CdSbP [C2] / HSE06+D3 / E_f -0.01 eV atom⁻¹